compound & case & theory & remark & result \\
\hline
(2×1)-reconstructed Si(100) carrying one H on every dimer atom & etch step (*Si)2(*SiH)SiF + H2O(g) → (*Si)(*SiH)SiF(OH) + *SiH (H2O breaking the Si-Si back bond), in-plane supercell area: 1.18 nm2 & transition-state theory on ωB97M-V//r2SCAN+rVV10 with a CCSD(T) cluster correction & r2SCAN+rVV10 missed its lab check on barriers & common logarithm of the reaction frequency per free site in s⁻¹ at 25 °C, gas supplied at 1 Torr -18.9; common logarithm of the reaction frequency per free site in s⁻¹ at 250 °C, gas supplied at 1 Torr -9.9; common logarithm of the reaction frequency per free site in s⁻¹ at 600 °C, gas supplied at 1 Torr -4.9; log10 k_ads→TS (s⁻¹) at 25 °C, adsorbed state as reactant -14.5; log10 k_ads→TS (s⁻¹) at 250 °C, adsorbed state as reactant -3.4; log10 k_ads→TS (s⁻¹) at 600 °C, adsorbed state as reactant 2.5 \\
OH-terminated SiO2(101) (α-cristobalite, single silanols, 4.9 OH nm⁻²) & etch step (*O)3Si(CH3) + HF(g) → (*O)3SiF + CH4(g) (HF replacing CH3), lateral cell size: 1.63 nm² & transition-state theory on HSE06-D3(BJ)//r2SCAN+rVV10 with a CCSD(T) cluster correction & r2SCAN+rVV10 missed its lab check on barriers & decadic logarithm of the barrier-crossing frequency per vacant site in s⁻¹ from the gas at 1 Torr and 25 °C -28.4; decadic logarithm of the barrier-crossing frequency per vacant site in s⁻¹ from the gas at 1 Torr and 250 °C -15.2; decadic logarithm of the barrier-crossing frequency per vacant site in s⁻¹ from the gas at 1 Torr and 600 °C -8.1; log10 of the elementary-step rate constant in s⁻¹ from the adsorbed state at T = 25 °C -27.0; log10 of the elementary-step rate constant in s⁻¹ from the adsorbed state at T = 250 °C -10.0; log10 of the elementary-step rate constant in s⁻¹ from the adsorbed state at T = 600 °C -1.0 \\